r²SCAN molecular dynamics gives the recoil ejection of OSiF2(OH) from the surface of α-cristobalite SiO2(101) with 4.9 F per nm², after adding 3.7 HF per nm² (kick along the outward normal to the group OSiF2(OH) as a whole, which has 1 O-Si bond to the surface and whose O lies 2.60 Å below the highest atom, 1.63 nm² cell at 0 K, one trajectory after a recoil of 12.48 eV) an attractive force drawing OSiF2(OH) back to the surface after 11.8 fs of 4.81 eV/Å, an attractive force drawing OSiF2(OH) back to the surface after 22.3 fs of 5.22 eV/Å, an attractive force drawing OSiF2(OH) back to the surface after 36.19 fs of 5.51 eV/Å, an attractive force drawing OSiF2(OH) back to the surface after 53.39 fs of 5.05 eV/Å, an attractive force drawing OSiF2(OH) back to the surface after 80.6 fs of 1.30 eV/Å and an attractive force drawing OSiF2(OH) back to the surface after 116.47 fs of 0.10 eV/Å.